Simulation summary

HSE06 gives Fe2PtPdNi2 (P4/mmm) an electronic DOS in a window of about ±0.2 eV centered on the Fermi energy of 0.354 states/eV per atom, a spin polarization around the Fermi energy of -40.22 % and a maximum spin magnetic moment on a single atom of 3.499 μ_B.
r²SCAN gives a Si_Al center (site 2 of 2) in Ag3CuAl2 (P3m1, trigonal) (1 of 8 replaced) an electronic DOS in a window of about ±0.4 eV centered on the Fermi energy of 0.303 states/eV per atom.
sX-LDA predicts that a (100) film of TlHF2 (roughly 9 angstroms thick, using the ordered phase's crystallographic axes, outermost fluorine atoms replaced by chlorine) has a valence band maximum below the vacuum level of 7.93 eV.
r²SCAN gives a V_N^0 center (site 3 of 5) in Ga2Al4N5As (Cm, monoclinic) (cell size N_atoms = 24) an electronic DOS in a window of about ±0.4 eV centered on the Fermi energy of 0.126 states/eV per atom.
PET-OMAD-S (machine-learned potential) predicts that Sc3RhIn3Sn2 (P-62m, hexagonal) (remark: without LO-TO splitting) has a highest Γ-point phonon frequency of 214 cm⁻¹.
PBEsol gives Ba8Mg (I4/mmm, tetragonal) an electronic DOS in a window of about ±0.4 eV centered on the Fermi energy of 1.415 states/eV per atom.
HSE06 gives a (10-10)-oriented surface of Cd5ZnSe6 (P31m, trigonal) (film 6.4 angstroms in thickness) a computed band gap Eg of 2.64 eV.
mBEEF gives A15 Mo3Si (remark: doubtful: the average over energy may be far from the value at the Fermi level itself, and can even change the other way) an electronic DOS in a window of about ±0.4 eV centered on the Fermi energy of 0.471 states/eV per atom.
r²SCAN predicts that a V_P^0 center in TaNb3As2P2 (C2, monoclinic) (32-atom simulation cell, with respect to the elemental phases) has an E_f of 4.62 eV.
mBEEF predicts that NaCuCd4In2S8 (Amm2) has an optical absorption threshold at 10 per micron of 2.424 eV, an optical reflectivity at a wavelength of 589 nm of 19.95 %, a refractive index at 589 nm of 2.577, an absorption index k at 589 nm of 0.285, a refractive index at 193 nm of 2.407 and an absorption index k at 193 nm of 1.389.
r²SCAN predicts that a Ca_Y center (13-fold site) in MgY2 (P4/mmm, tetragonal) (1 of 16 replaced) has a substitution energy E_sub of 0.29 eV.
sX-LDA predicts that a (010)-oriented surface of Fr4RbBr5 (Immm, orthorhombic) (film 14.5 angstroms in thickness) has a valence band maximum below the vacuum level of 6.38 eV.
vdW-DF-C09 predicts that Sc4SbTe3 (Cmmm) has an electronic DOS in a window of about ±0.4 eV centered on the Fermi energy of 0.694 states/eV per atom.
r2SCAN+D3(BJ) predicts that NbW2S3Se3 (Cm, monoclinic) has a crystallographic density Dx of 7.443 g/cm³, a ⟨dNN⟩ of 2.447 Å, an a-axis length of 12.69 Å, a unit-cell edge length b of 3.295 Å, a c-axis length of 9.868 Å and a β (conventional cell) of 120.9 deg.
PBEsol predicts that a (110)-oriented surface of Mn3Au4 (I4/mmm, tetragonal) (film 9.3 angstroms in thickness) (remark: not the ground state) has an electronic DOS in a window of about ±0.2 eV centered on the Fermi energy of 0.562 states/eV per atom, a spin polarization around the Fermi energy of -37.50 % and a maximum spin magnetic moment on a single atom of 4.054 μ_B.
PBEsol predicts that a V_Mo^0 center in HfMoO4 (Cmmm, orthorhombic) (cell size N_atoms = 24) has an electronic DOS in a window of about ±0.4 eV centered on the Fermi energy of 0.240 states/eV per atom, a spin polarization around the Fermi energy of 55.48 %, a total magnetic moment per cell of 1.999 μ_B and a maximum spin magnetic moment on a single atom of 1.006 μ_B.